Calculated properties

[PET-OMat-S (machine-learned potential)] alpha-ZrSi (Pnma), neutral C interstitial, 32-atom cell, Zr-rich: formation enthalpy = 1.75 eV
[PET-OMat-S (machine-learned potential)] Co₆Fe₂MnSi₃ (I4/mmm), Fe_Si× (site 1 of 2), 24-atom supercell, referenced to the pure elements: formation enthalpy = 1.40 eV
[MACE-MPA-0 (machine-learned potential)] ordered Ge₀.₇₅Si₀.₂₅ (P6₃mc), V_Si×, Ge-rich limit, 32-atom supercell: formation enthalpy = 1.93 eV
[GGA-PBE] Ir₃WO₈ (Cmmm), Hᵢ×, 24-atom supercell, referenced to the pure elements: formation enthalpy = 0.21 eV